Simulation summary

Compound	Symmetry	measured	Functional	Result
Li3Bi5(PO4)6	P1	-	HSE	calculated VBM–CBM gap 5.68 eV
ScZrNi2SnSb	R3m	-	r²SCAN	calculated VBM–CBM gap 0.47 eV
CaGe2O5	Pbam	-	DD-r²SCANH with spin-orbit coupling	calculated VBM–CBM gap 6.27 eV
Sc3InO	Pm-3m	-	r²SCAN+rVV10	modulus of rigidity 70 GPa; elastic modulus 174 GPa
glaserite-type thallium(I) molybdate	-	-	HSE	calculated VBM–CBM gap 4.07 eV
ordered CuTe0.5Se1.5	Cc	-	HSE	calculated minimum direct energy gap 1.72 eV; volumetric mass density 5.74 g/cm3; formation energy with respect to competing phases 7 meV/atom
wurtzite GaN	P63mc	density = 6.15 g/cm³ (wurtzite, 300 K), cohesive energy = 4.48 eV per atom (wurtzite)	r²SCAN	volumetric mass density 6.11 g/cm3; formation energy with respect to competing phases -646 meV/atom; crystal binding energy relative to isolated atoms 4.47 eV atom⁻¹
ordered Ba0.8Sr0.2O	R-3m	-	r²SCAN	net spin moment 0.00 μB per atom